Computed values

Calculations on monoclinic WO3 (P21/c) (+3% uniaxial strain along [010], other dimensions held) with PBEsol yield a theoretical band gap of 1.37 eV. In the lab, unstrained WO3 (P21/c) shows a band gap of 2.7 eV (indirect). With TPSS, we obtain for tetragonal NiPt$_{2}$Ta (I4/mmm) a theoretical band gap of 0.00 eV. With HSE06, we obtain for AgH (P63/mmc) a theoretical band gap of 0.00 eV. Calculations on theta-Al2O3 (C2/m) with evGW0@r2SCAN yield a theoretical band gap of 7.81 eV. In the lab, it shows a band gap of 7.4 eV (θ).